crystal, space group, case, functional, result
K4ZnSb2, R-3m, element: Zn, r2SCAN+rVV10, electric field gradient V_zz at the Zn site -14.17 10²¹ V/m²; EFG asymmetry parameter η at Zn 0.00; ⁶⁷Zn QCC 41.80 MHz; highest ⁶⁷Zn NQR transition frequency ν_NQR 12.54 MHz
ZnHfN2, P6_3mc, -, r2SCAN+rVV10, electric field gradient V_zz at the Zn site -6.27 10²¹ V/m²; EFG asymmetry parameter η at Zn 0.00; highest ⁶⁷Zn NQR transition frequency ν_NQR 5.55 MHz; ⁶⁷Zn QCC 18.50 MHz